DFT results

amorphous indium gallium zinc oxide with an atomic ratio of In:Ga:Zn = 1:3:6, Zn atom (neighbours O at 1.91, 2.04 and 2.08 Å; nearest metal Zn at 2.58 Å; 2.01 Å from the defect) with the most spin in its sphere at an O vacancy holding one H (charge 0; as H on metal; the missing O was bonded to 4 Zn; nearest metals Zn at 2.0 Å, Zn at 2.0 Å, Zn at 2.0 Å, Zn at 2.2 Å and Zn at 3.2 Å); LAK on r2SCAN geometries (remark: not checked against measurements; a learned potential made the glass; it may ionize in a larger cell; the isotropic part lacks core polarization; this form is never the stable one in HSE06); Fermi contact term a$_{iso}$ for ⁶⁷Zn: 417 MHz; smallest-magnitude ⁶⁷Zn A-tensor principal component: 404 MHz; ⁶⁷Zn hyperfine principal value (intermediate in magnitude): 406 MHz; ⁶⁷Zn hyperfine principal value (largest in magnitude): 440 MHz
F loss from SiF$_3$N(CH$_3$)$_2$* to give SiF$_2$N(CH$_3$)$_2$* and F* on Si-terminated C49-TiSi$_2$(021) (a axis shortest, b axis longest); harmonic transition-state theory on rev-vdW-DF2 (remark: this method missed its lab check on barriers; DFT didn't follow the whole path); log10 k$_{fwd}$ (s⁻¹) at 200 °C: 5.3; log10 k$_{fwd}$ (s⁻¹) at 300 °C: 6.3; log10 k$_{fwd}$ (s⁻¹) at 400 °C: 7.0; log10(k$_{rev}$/s⁻¹) at 300 °C, per site at unit coverages: 4.6; log10 of the reactive uptake coefficient per gas-surface collision at T = 300 °C: -6.7
amorphous SiO2 with 4.1 OH per nm², tris(acetylacetonato)ruthenium adsorbed on a full inhibitor layer of bis(dimethylamino)dimethylsilane (bound by SiMe2(NMe2)2 + H* → SiC4H12N* + C2H7N; 2.1 per nm²), less one molecule per cell,, 1.45 nm² cell; optB88-vdW//r2SCAN+rVV10 (remark: not checked against measurements; one patch of a glass that a learned potential made; the reference layer relaxed to a lower form; the slab has a lower form); E$_{ads}$ of the molecule (negative = bound): -1.71 eV
Ti at the Σ3 (112)[1-10] symmetric tilt grain boundary in bcc Mo, substituting on the most open Mo site, one solute atom per 0.73 nm²; r²SCAN (remark: this method missed its lab check); impurity segregation energy with respect to the substitutional position in bulk Mo (negative = attractive): 0.13 eV
adsorbed SiH$_3$I on Si-terminated Mo$_3$Si(110); detailed balance with unit sticking on optB88-vdW//rev-vdW-DF2 (remark: the same calculation in rev-vdW-DF2 missed its lab check on binding energies; some starts fell apart, so it may be short-lived); common logarithm of the desorption rate coefficient k$_{des}$ in s⁻¹ at 200 °C: 0.6; common logarithm of the desorption rate coefficient k$_{des}$ in s⁻¹ at 300 °C: 3.4; common logarithm of the desorption rate coefficient k$_{des}$ in s⁻¹ at 400 °C: 5.4
YIr2Si2 (P4/nmm), r2SCAN structure; GGA-PBEsol; mean Fermi velocity v$_F$: 5.04 ×10⁵ m/s
ZrO$_2$ + 9.38 at.% Mg (cation basis), orthorhombic Pbca, antipolar, with 4.69% of O sites empty to balance the dopant charge, stress-free, one quasi-random Zr29Mg3O61 cell; LDA (remark: not checked against measurements); minimum pseudocubic lattice parameter: 5.012 angstrom; b$_{pc}$ (a$_{pc}$ ≤ b$_{pc}$ ≤ c$_{pc}$): 5.064 angstrom; pseudocubic long-axis length: 5.120 angstrom
electron-impact fragmentation of TaOI$_2$ gas into the cation TaOI⁺ and the atomic anion I⁻; ωB97M-V//ωB97X-D3(BJ) (remark: not checked against measurements); thermochemical onset at 0 K: 8.52 eV
formation of Al(N(CH$_3$)$_2$)Cl* and N(CH$_3$)$_2$* from Al(N(CH$_3$)$_2$)2Cl* on the RuAl(100) slab terminated by Al atoms; harmonic transition-state theory on r2SCAN+rVV10//rev-vdW-DF2 (remark: the same calculation in rev-vdW-DF2 missed its lab check on barriers); log10 k$_{fwd}$ (s⁻¹) at 200 °C: 1.7; log10 k$_{fwd}$ (s⁻¹) at 300 °C: 3.8; log10 k$_{fwd}$ (s⁻¹) at 400 °C: 5.3; log10(k$_{rev}$/s⁻¹) at 300 °C, per site at unit coverages: 11.8; log10 of the reactive uptake coefficient per gas-surface collision at T = 300 °C: 0.0
polar orthorhombic (Pca21) HfO$_2$, (111) film at -2% biaxial strain, uniform polarization reversal through the tetragonal structure; GGA-PBEsol (remark: not checked against measurements); ΔE$_{sw}$ (switching barrier): 64.6 meV per formula unit; P$_s$ = ΔP/2 along the c axis: 58.3 μC/cm2
Ir(C$_2$H$_5$)(CO)$_3$* on Ir(111); rev-vdW-DF2 (remark: a ligand is bound by another atom than usual; some starts fell apart, so it may be short-lived); shortest adsorbate-surface Ir-Ir bond length: 2.54 angstrom; shortest C-Ir distance (adsorbate C, surface Ir): 1.96 angstrom; d$_{max}$(Ir-C) within the adsorbate: 2.10 angstrom; C–C bond length in the adsorbate: 1.52 angstrom; d$_{max}$(C-O) within the adsorbate: 1.26 angstrom; length of the Ir–O bond in the adsorbed state: 2.20 angstrom
In-Ga-O in the amorphous phase (In:Ga at. ratio 1:1), O atom (of a hydroxyl; neighbours In at 2.13 Å (which has 6 O), In at 2.13 Å (5 O); H at 0.982 Å; 0.98 Å from the defect) at interstitial H (charge +1; as a hydroxyl; nearest metals Ga at 2.4 Å, In at 2.7 Å, In at 2.8 Å, Ga at 3.1 Å and Ga at 3.3 Å), 1 eV broadening, energy scale calibrated to ZnO's measured peak; r2SCAN with a full core hole (remark: such values missed their lab check; a learned potential made the glass); E$_{onset}$ (O K-edge, σ = 0.25 Mb): 533.22 eV; intensity-weighted mean energy of the O K-edge absorption (528–548 eV): 539.31 eV; O K-edge XAS peak position (1st of 2 peaks): 537.5 eV; O K-edge XAS peak position (peak 2 of 2): 539.4 eV
the reaction HCO* → CH* + O* on Al/Co-terminated CoAl(110); RPBE//rev-vdW-DF2; forward barrier E$_a$,fwd, referenced to the adsorbed reactant: 0.54 eV
wz-ZnO with a cation-site Sr concentration of 25%, stress-free, one quasi-random Zn36Sr12O48 cell, lowest unconstrained path found for polarization reversal in 48 formula units; HSE06 on r2SCAN+rVV10 geometries (remark: not checked against measurements); ΔE$_{sw}$ (switching barrier): 28.5 meV per formula unit
electron-attachment-induced fragmentation of vapor-phase RuO$_2$ into RuO⁻ and neutral O; r2SCAN-D4//ωB97X-D3(BJ) (remark: not checked against measurements); thermochemical onset at 0 K: 3.90 eV
4H-carborundum (P6$_3$mc), Ir at an interstitial site ($\mathrm{Ir_{i}}$), net spin 0 μB at charge +3 and 1 μB at charge +2; r²SCAN (remark: one charge is never the lowest (negative U); the carrier changes its orbital on the way; from an extrapolated curve; such barriers missed their lab check, and real ones can be far lower); E$_b$,n (classical, CC diagram, q = +3 before capture): 1.79 eV